Computed values

With RPBE//rev-vdW-DF2, we obtain for SiHOC(CH₃)(CHC(CH₃)(O)) adsorbed on the Ni (111) facet (remark: the same calculation in rev-vdW-DF2 missed its lab check) a formation energy (gas-phase reference states: CH₄, H₂O, SiH₄, H₂) of 5.79 eV.

With DD-PBE0, we obtain for interstitial F in amorphous InGaZnO4 of low density (5.53 g/cm³) (at a site where it rests at charge -1 as a fluoride ion, with F bonded to Zn at 1.92 Å, Zn at 2.02 Å, In at 2.39 Å, Fermi level at the conduction band minimum, against ½F2) (remark: a learned potential made the glass; not checked against measurements; one site in one model) a formation energy at charge -1 of -3.98 eV.